With ωB97X-D3(BJ), we obtain for the product complex of the gas-phase reaction MoF6 + Si(OH)(NH2)3 → Mo(OSi(NH2)3)F5 + HF (singlet; second reactant: a molecular model of a silanol on nitride; surface modeled: silicon nitride) a distance between the Mo and F atoms whose bond is broken in the reaction of 5.32 Å, a Mayer bond order of the Mo–F bond broken in the reaction of 0.00, a distance between the H and O atoms whose bond is broken in the reaction of 3.34 Å, a Mayer bond order of the H–O bond broken in the reaction of 0.00, a Mo-O bond distance (bond that forms during the reaction) of 1.78 Å and a Mo-O Mayer bond order (bond formed by the reaction) of 1.17.